First-principles data

According to DFT-r2SCAN, cubic Ba2HfSnO6 (Fm-3m) has a compression modulus of 166 GPa.
At the r2SCAN+rVV10 level, 119Sn Mössbauer spectroscopy of orthorhombic Ba2CuSnS5 (Cmc21) shows an isomeric shift of Sn referred to CaSnO3 or SnO2 of 1.28 mm/s, a quadrupole splitting ΔEQ of Sn of 1.02 mm/s, a principal EFG component Vzz at the Sn site of -12.1 ×10²¹ V/m² and an EFG asymmetry parameter η at the Sn site of 0.26.